According to B3LYP-D4/C-PCM, the first intermediate in the aqueous cleavage of the Si-Si bond of SiH(OSiH3)(SiH3)-SiH3 (a cluster model of silicon's native oxide) by water (helped by H3PO4) (3 further explicit waters, etchant at 1 mol/L, associative path; at this point: adduct) has a distance between the central Si and the leaving Si of 2.474 angstrom.